First-principles data

[r2SCAN+rVV10] CsLiWS4 (space group I-4): atomic volume = 31.1 A^3/atom
[r2SCAN+rVV10] CsCN (space group R3m): atomic volume = 24.3 A^3/atom